Calculated properties

tetragonal P4mm KNbO3(001) ferroelectric capacitor with Pt(001) electrodes under short-circuit boundary conditions, single-domain slab of 16 cation layers, bottom plane NbO2, top plane KO, fcc Pt constrained to the slab's in-plane lattice, abrupt contacts, initially downward polarization spontaneously reversed to upward by TASK on r²SCAN+rVV10 geometries (remark: the same calculation in HSE06 missed its lab check; a band edge is near the Fermi level in r2SCAN+rVV10, so carriers may spill into the film) -> electron barrier height for polarization directed away from the interface 0.18 eV, electron Schottky barrier height with polarization pointing toward the interface 0.28 eV, Φp (P pointing away from the interface) 2.27 eV, EF − EV at the interface that the polarisation points towards 2.17 eV
MgO (Fm-3m), F on O's site next to F on O's site, charge +1, spin 1/2, about D2h symmetry by r²SCAN on HSE06 geometries (remark: this charge is never the stable one) -> total spin population on the F atoms 0.19 electrons, total spin population on the Mg atoms 0.53 electrons, total spin population on the O atoms 0.28 electrons
non-crystalline HfO2 carrying 6.7 OH per nm² of surface, N atom (in C6H17HfN2O; bonded to 2 C and Hf; one of 2 alike) of the adsorbed product of the step O-Hf(NEtMe)3* + H2O → O-Hf(NEtMe)2(OH)* + HNEtMe (earlier: Hf(NEtMe)4 binds at O-H and loses NEtMe as HNEtMe), 0.84 nm⁻² coverage by r²SCAN on r²SCAN+rVV10 geometries (remark: one small patch, and a learned potential made the glass; the product may have lower forms) -> Bader effective charge of nitrogen in the ground state -1.30 e, Bader charge of N with the core hole (hole charge included) -1.21 e, number of electrons gained by the adsorbate on core-hole formation from Bader analysis, which overestimates the charge transfer 0.16, spread of the N 1s initial-state shifts across like atoms (highest minus lowest) 0.26 eV
clean Cu(111), band of the symmetric C-H stretch of CH3 bonded to C (one mode per cell) at the reacting site after the step EtSH → SEt* + H* (EtSH dissociates at a bond to H), cell covering 0.9 square nanometres by r²SCAN+rVV10 (remark: not checked against measurements; the product may have lower forms) -> surface-normal component of the infrared intensity per cell 0.1 km/mol
zinc-blende GaAs (F-43m), Be on Ga's site next to O on As's site, charge -1, spin 1/2, about Cs symmetry, nucleus: As with 4 Ga at 2.46 Å, 6.21 Å from the atom with the most spin, mean of 2 alike by HSE06 hybrid DFT (remark: this charge is never the stable one; rough, as it's sensitive to the k-mesh; the sign means little, as η is near 1) -> ⁷⁵As nuclear quadrupole coupling constant -5.81 MHz, η_EFG 0.90
electrode half-reaction [SnCl2(OH)2(H2O)2] + 2 H⁺ + 2 e⁻ = [SnCl2(H2O)] + 3 H2O in water by r²SCAN-D4/SMD//B3LYP-D4 with 12 explicit outer waters (remark: the method's mean absolute error on like measurements is 0.30 V) -> standard electrode potential relative to the standard hydrogen electrode (SHE) 0.15 V
Si(100)(2×1) with 0.5 ML OH and 0.5 ML H paired on each dimer, with OH confined to one side of the row, C atom (bonded to 3 H and N; one of 4 alike) of intact adsorbed Hf(NEtMe)4, 0.42 nm⁻² coverage by PBEsol ΔSCF on r²SCAN+rVV10 geometries (remark: not checked against measurements; the surface is metastable, as it has a lower form; at best metastable, as a reacted form is lower) -> core-level C 1s binding-energy shift relative to C bonded to 3 H and N in gaseous Hf(NEtMe)4, a mean over 4 such atoms -1.04 eV
monoclinic ZrO2 (P21/c), Hf on Zr's site next to Ti on Zr's site, charge -1, spin 1/2, about C1 symmetry, nucleus: Ti with 7 O at 2.03 to 2.34 Å, part of the defect and with the most spin by r²SCAN on HSE06 geometries (remark: transition-metal guests' couplings missed their lab check; much of the isotropic part may be the PAW potential's error; the orbital term is left out, and may be large; in a test radical the isotropic part was over 25% off the all-electron value) -> ⁴⁷Ti isotropic hyperfine coupling constant 22.7 MHz
polar orthorhombic (Pca21) ZrO2 with Gd on 12.5% of the cation sites and compensating vacancies on 3.12% of the O sites, 0% biaxial strain relative to the polar phase's (111) plane, lowest-energy orientation for this phase, one Zr28Gd4O62 SQS cell by DFT-LDA (remark: not checked against measurements; a more distorted form of the stress-free polar phase is lower) -> ΔE relative to the polar Pca2_1 film 0.0 meV per formula unit
the reaction SiH4* → SiH3* + H* on Si-terminated PtSi(011) (axes b < a < c) precovered with 17.7 Pt per nm², 1.58 nm² cell by harmonic transition-state theory on rev-vdW-DF2 (remark: this method missed its lab check on clean surfaces' barriers; an adsorbed state may be short-lived; it may split as it lands; the saddle has no imaginary mode on a rigid slab) -> log10 k_fwd (s⁻¹) at 200 °C 11.1, log10 k_fwd (s⁻¹) at 300 °C 11.2, log10 k_fwd (s⁻¹) at 400 °C 11.3
α-Al2O3 (R-3c), Ir on Al's site, charge -3, spin 1/2, about C1 symmetry, nucleus: Al with 6 O at 1.84 to 1.97 Å, 4.44 Å from the atom with the most spin by r²SCAN on HSE06 geometries (remark: this charge is never the stable one; the isotropic part lacks core polarization) -> a_iso(²⁷Al) 24.5 MHz, ²⁷Al dipolar hyperfine coupling b (A∥ = a_iso + 2b) 1.53 MHz
SiF4 adsorption on OH- and H-covered Ge(100)-2×1, one OH and one H per dimer, all OH on the same side of the row, molecularly adsorbed at 0.78 per nm² by r²SCAN+rVV10 -> net atoms-in-molecules (Bader) charge on the adsorbate -0.08 e, VL shift upon adsorption 0.60 eV